Computed values

With r²SCAN+U+rVV10, we obtain for Ni₄O₁₂Sb₃Sc [P1, triclinic] a volumetric mass density of 6.39 g/cc and an E_compound − E_competing phases of 107 meV/atom. With r²SCAN, we obtain for Ba₃GaN₃ [P6₃/m, hexagonal] a volumetric mass density of 5.43 g/cc, an E_compound − E_competing phases of -10 meV/atom and a cohesion energy of 4.03 eV per atom. With r²SCAN, we obtain for Ag₂AlInO₄ [P3̄m1, trigonal] a volumetric mass density of 6.82 g/cc, an E_compound − E_competing phases of 96 meV/atom and a cohesion energy of 4.50 eV per atom. Calculations on La₃MgO(100) surface [Pm3̄m, cubic] with r²SCAN (remark: on the La2O side of (100), with the saddle 2.35 eV below the gas) yield an activation barrier E_a for dissociative adsorption of N₂(g) calculated with the r2SCAN functional of 0.00 eV. With GGA-PBEsol, we obtain for CHf₃Sn(130) surface [Cmcm, orthorhombic] a surface energy σ of 1.9 J/m^2. Calculations on cubic double perovskite AlO₆Sr₂Ta with r²SCAN yield a volumetric mass density of 6.74 g/cc, an E_compound − E_competing phases of -55 meV/atom and a cohesion energy of 6.59 eV per atom. With the study of a defect in DD-RSH-CAM (with r²SCAN's lattice and size correction), we obtain for a gallium antisite on the selenium site (Ga_Se) in As₄CdGa₄Se [R3m, rhombohedral] a depth of the defect donor level below the conduction band edge (DD-RSH-CAM functional) of 0.48 eV, a defect acceptor level above the VBM (DD-RSH-CAM) of 1.19 eV and a distance of the deepest charge transition level from the closer band edge, calculated with DD-RSH-CAM of 0.48 eV. With HSE06, we obtain for BiF₄Tl [P2₁/m, monoclinic] a theoretical smallest direct gap of 4.93 eV.